We ran PET-OMat-S+D3(BJ) (machine-learned potential) on a neutral selenium-on-tellurium antisite defect (Se(Te)) (site 1 of 4) in Cd6SSeTe4 (P3m1, no. 156) (36-site supercell, all Δμ = 0 relative to the elemental phases) and found that its formation energy is -0.4 eV.
When a neutral magnesium vacancy (V(Mg)) (next to 12 Co, 1 Mg and 3 Nb) in Mg3NbCo8 (P3m1, no. 156) (36-site supercell, all Δμ = 0 relative to the elemental phases) is calculated with PET-OMat-S (machine-learned potential), the formation energy is 2.3 eV.
When a neutral aluminum vacancy (V(Al)) (next to 10 Al and 1 Ru) in RuNiAl12 (Amm2, no. 38) (42-site supercell, all Δμ = 0 relative to the elemental phases) is calculated with HSE06 (remark: doubtful: it includes the strain energy of another functional's geometry), the formation energy is -0.2 eV.
We ran r2SCAN+SOC on a neutral Ta-on-W antisite (site 1 of 4) in Ta2W4Mo (Cm) (28-atom cell, from the pure elements) (remark: doubtful: it includes the strain energy of another functional's geometry) and found that its formation energy is -0.1 eV.
When a neutral palladium vacancy (V(Pd)) in MgRhPdGa (F-43m, no. 216) (32-site supercell, all Δμ = 0 relative to the elemental phases) is calculated with r2SCAN, the formation energy is 1.3 eV.
When a neutral germanium-on-titanium antisite defect (Ge(Ti)) (next to 3 Ge, 3 Si and 2 Ti) in Ti10Ge3Si3 (Amm2, no. 38) (32-site supercell, all Δμ = 0 relative to the elemental phases) is calculated with HSE06 (remark: doubtful: it includes the strain energy of another functional's geometry), the formation energy is 2.4 eV.
When a neutral silicon vacancy (V(Si)) (site 4 of 9) in Ge7Si9 (Cm, no. 8) (Ge-rich limit, 48-atom supercell) is calculated with optB86b-vdW (remark: doubtful: it includes the strain energy of another functional's geometry), the formation energy is 3.2 eV.
When a neutral vanadium vacancy (Vac(V)) (12-fold site) in Ti5V8 (R-3m, no. 166) (Ti-rich limit, 52-atom supercell) is calculated with PBEsol, the formation energy is 0.6 eV.
We ran MS0 on a neutral S vacancy (site 3 of 4) in Mg3Cd3S4Te2 (Cm) (36-atom cell, from the pure elements) (remark: doubtful: it includes the strain energy of another functional's geometry) and found that its formation energy is 2.9 eV.
We ran r2SCAN on a neutral fluorine vacancy (V(F)) in LiTl2GaF6 (P-3m1, no. 164) (30-site supercell, all Δμ = 0 relative to the elemental phases) and found that its formation energy is 5.6 eV.
When a neutral aluminum vacancy (V(Al)) in Ag5Al4 (I4/mmm, no. 139) (Al-rich limit, 27-atom supercell) is calculated with r2SCAN, the formation energy is 0.1 eV.
We ran HSE06 on a neutral silicon vacancy (V(Si)) in Co3Si (Fm-3m, no. 225) (Co-rich limit, 32-atom supercell) (remark: doubtful: it includes the strain energy of another functional's geometry) and found that its formation energy is 0.2 eV.
When a neutral hydrogen interstitial defect (H(i)) in Ge4Si11C (Cm, no. 8) (32-site supercell, all Δμ = 0 relative to the elemental phases) is calculated with r2SCAN+SOC (remark: doubtful: it includes the strain energy of another functional's geometry), the formation energy is -0.4 eV.
When a neutral carbon interstitial defect (C(i)) in Au6InSn3 (Cmc21, no. 36) (40-site supercell, all Δμ = 0 relative to the elemental phases) is calculated with LDA (remark: doubtful: it includes the strain energy of another functional's geometry), the formation energy is 3.5 eV.
When a neutral cesium vacancy (V(Cs)) in Cs2Pd2CoS4 (Fmmm, no. 69) (36-site supercell, all Δμ = 0 relative to the elemental phases) is calculated with PBEsol, the formation energy is 2.2 eV.
When a neutral gallium vacancy (V(Ga)) in TiPt2Ga (Pmmn, no. 59) (32-site supercell, all Δμ = 0 relative to the elemental phases) is calculated with PET-OMat-S (machine-learned potential), the formation energy is 1.3 eV.
We ran r2SCAN on a neutral Ta vacancy in TaW2Mo (Immm) (36-atom cell, from the pure elements) and found that its formation energy is 4.8 eV.
We ran r2SCAN+rVV10 on a neutral hydrogen interstitial defect (H(i)) in Ca5CoO6 (C2/m, no. 12) (36-site supercell, all Δμ = 0 relative to the elemental phases) (remark: doubtful: it includes the strain energy of another functional's geometry) and found that its formation energy is 0.8 eV.
We ran r2SCAN+rVV10 on a neutral Si vacancy in TiSi (Cmmm) (32-atom cell, Ti-rich) and found that its formation energy is 0.9 eV.
We ran PBEsol on neutral interstitial tantalum (Ta(i)) in TaNbInC (P-6m2, no. 187) (32-site supercell, all Δμ = 0 relative to the elemental phases) and found that its formation energy is 6.8 eV.
When a neutral tellurium vacancy (V(Te)) in PtTe2 (Pa-3, no. 205) (Pt-rich limit, 24-atom supercell) is calculated with PET-OMat-S (machine-learned potential), the formation energy is 0.5 eV.
When a neutral tellurium vacancy (V(Te)) in Zr2S3Te (C2/m, no. 12) (36-site supercell, all Δμ = 0 relative to the elemental phases) is calculated with r2SCAN (remark: doubtful: it includes the strain energy of another functional's geometry), the formation energy is 2.2 eV.
We ran HSE06 on neutral interstitial carbon (C(i)) in Ta3Nb2TiC6 (P1, no. 1) (24-site supercell, all Δμ = 0 relative to the elemental phases) (remark: doubtful: it includes the strain energy of another functional's geometry) and found that its formation energy is 5.3 eV.
When a neutral sulfur-on-selenium antisite defect (S(Se)) (next to 2 Cu and 2 In) in Cu2InSe2S (Cc, no. 9) (36-site supercell, all Δμ = 0 relative to the elemental phases) is calculated with HSE06 (remark: doubtful: it includes the strain energy of another functional's geometry), the formation energy is -0.1 eV.